{"formula": "Cd4SiS6", "sg": "Cc", "case": "+4.5% shear strain between [010] and [001]", "xc": "PBE+D4", "directionally averaged hole effective mass (harmonic mean) [m0]": 1.650}
{"formula": "TaLaO4", "sg": "Cmc21", "xc": "PBEsol", "remark": "doubtful", "directionally averaged hole effective mass (harmonic mean) [m0]": 2.324}